DFT results

Tl₃TaO₄ (No. 31) by HSE06 -> calculated band gap 3.59 eV